Computed values

- tetragonal Cs4GaBr5 in I4: PBEsol lowest zone-centre optic mode frequency (negative when imaginary) 27.46 cm-1, average ε_∞ 3.031, n_∞ (orientational average) 1.741, refractive index difference n_e − n_o -0.026
- orthorhombic TaRh2B4 in Immm: optB88-vdW electronic DOS in a window of about ±0.2 eV centered on the Fermi energy 0.240 states/eV per atom
- tetragonal Rb2VF4 in I4/mmm, (001)-plane biaxial strain: +1%: MACE-MPA-0+D3(BJ) (machine-learned potential) ω_max(Γ) of the simulation cell 448.5 cm-1, energy difference ΔE with respect to the unstrained lattice 1.198 meV/atom, average in-plane stress (tensile positive) 1.040 GPa
- trigonal Ag5Cu in P-3m1: EAM (force field) compression modulus 109 GPa
- orthorhombic CoPSe in Pmn21: HSE06 (remark: doubtful) calculated energy gap 0.71 eV
- Ca4OS3 in Pmn21, +1.2% shear strain between [100] and [010]: PBE0 (remark: without LO-TO splitting) highest optical phonon frequency at Γ 379 cm-1
- KTlCu4Nb2S8 in Pm, +2% biaxial strain in the (100) plane, other dimensions held: MACE-MPA-0 (machine-learned potential) energy difference ΔE with respect to the unstrained lattice 2.663 meV/atom, average in-plane stress (tensile positive) 0.788 GPa
- monoclinic SiMoO5 in C2/c: PBEsol cell volume per atom 12.8 Å³/atom
- tetragonal Mn2OSe in I-42d: HSE06 (remark: not the ground state) lowest zone-centre optic mode frequency (negative when imaginary) 75.61 cm-1
- hexagonal Mg6PdIn2 in P-62m: MACE-MPA-0 (machine-learned potential) lowest zone-centre optic mode frequency (negative when imaginary) 47.49 cm-1
- monoclinic Co2NiSi3P6 in C2: LDA cell volume per atom 16.1 Å³/atom
- rhombohedral MgCd2Zn3O6 in R3: HSE06 cell volume per atom 13.3 Å³/atom
- trigonal YScAlN3 in P3m1: AM05 calculated lowest direct band-gap energy E_dir 1.399 eV
- tetragonal Hf4AuGa in I422: revTPSS electronic DOS in a window of about ±0.2 eV centered on the Fermi energy 1.151 states/eV per atom
- tetragonal NbPd4 in I4/m, ε_biax = -1.5% in the (001) plane, all other strains zero: PET-OMat-S (machine-learned potential) energy difference ΔE with respect to the unstrained lattice 8.992 meV/atom, average in-plane stress (tensile positive) -6.247 GPa
- trigonal Lu2CuAl3 in P3m1: MACE-MPA-0 (machine-learned potential) C44 58.37 GPa, ν_VRH 0.225, polycrystalline longitudinal sound velocity 4.673 km/s, transverse acoustic velocity v_T in polycrystalline form 2.784 km/s, Debye temperature (elastic) 342.3 K
- rhombohedral YSc2AlN4 in R-3m, (10-10)-plane biaxial strain: -1.6%: HSE06 calculated energy gap 1.07 eV
- Pd4CuAuSn4 in C2/m: PBEsol E_f -0.39 eV atom⁻¹
- tetragonal Ca6Mg2CuAg3 in I4mm: r2SCAN E_f -0.15 eV atom⁻¹
- cubic WMnFeAl in F-43m, (001)-plane biaxial strain: +2%: SevenNet-0 (machine-learned potential) energy difference ΔE with respect to the unstrained lattice 6.013 meV/atom, average in-plane stress (tensile positive) 4.066 GPa
- chalcopyrite AgFeSe2: LDA maximum spin magnetic moment on a single atom 3.239 Bohr magnetons
- CsZnAs in C2/m, at 4 GPa: r2SCAN0 calculated lowest direct band-gap energy E_dir 2.682 eV
- MgHgS2 in P-4m2: HSE06 calculated lowest direct band-gap energy E_dir 1.975 eV
- AuGaTeSe in I212121: optB88-vdW cell volume per atom 28.7 Å³/atom